DFT results

1. (112̄0) PbAlZr₄ surface [P6̄m2], 5.0 Å film: SevenNet-0 (machine-learned potential) surface energy 1.1 J m-2
2. breithauptite (NiSb), (112̄0) surface, 3.9 Å film: PBEsol calculated band gap 0.0 eV
3. (100) CuBaTeF surface [P4/nmm], 8.6 Å film: LDA ionization potential 3.5 eV
4. FeSb₂, (001)-cut slab, about 8 Å thick, with Co for the outermost Fe: PBE near-Fermi-level density of states (DOS, window half-width ≈ 0.2 eV) 0.948 states/eV per atom, spin polarisation of the electronic states near the Fermi level -31.87 %, largest local spin magnetic moment μ_spin 1.414 μ_B
5. PdPtFe₂ [Pmmm]: PBE near-Fermi-level density of states (DOS, window half-width ≈ 0.2 eV) 0.630 states/eV per atom, ⟨v_F⟩ 4.544 10⁵ m/s, spin polarisation of the electronic states near the Fermi level -49.61 %, largest local spin magnetic moment μ_spin 2.912 μ_B
6. Mg3ZnO4 [P4/mmm], (110) surface, 6.4 Å film: PBE ionization potential 4.8 eV
7. elpasolite CoNaRb₂F₆: PBE+U largest local spin magnetic moment μ_spin 3.248 μ_B
8. Sn2SiGe3 [P3m1], Bi substituting for Sn (next to 3 Ge and 1 Sn), 1 in 12: RPBE calculated HOMO-LUMO gap 0.000 eV
9. NaCl-type BaS, N substitutional on S (NS), 12.5% N: PBE lattice constant a 6.357 Å, average nearest-neighbor distance at the 6-coordinate dopant site 3.082 Å, relative change in volume per atom -3.314 %
10. Ca2Zn2S3Se [P3m1], (11-20) surface, 6.3 Å film: HSE06@PBE calculated direct gap E_g,dir 3.416 eV
11. ordered Sn₀.₅Ge₀.₂₅Si₀.₂₅ [P3m1], neutral Sn-on-Ge antisite (SnGe) (next to 1 Si and 3 Sn), 32-atom cell: r2SCAN average outward relaxation of the first-neighbor shell around the defect 0.114 Å, maximum host-atom displacement 0.161 Å
12. SnTiCd₂O₆ [R3]: LDA bulk modulus K 162 GPa
13. Mn₂As, (100)-cut slab, about 7 Å thick, with Cu for the outermost Mn: PBEsol E_vac − E_F 4.4 eV
14. In [Im-3m], (110) surface, 5.4 Å film: PBE mean nearest-neighbour distance 3.286 Å, film thickness measured between the outermost atomic centers 2.766 Å, closest atom–atom distance 3.286 Å
15. (010) AlIn₂P₃ surface [Imm2], 12.2 Å film: PBE+D3(BJ) ionization potential 5.1 eV
16. TaNbS4 [Cm]: PBE+D3(BJ) ΔE_f -1.2 eV atom⁻¹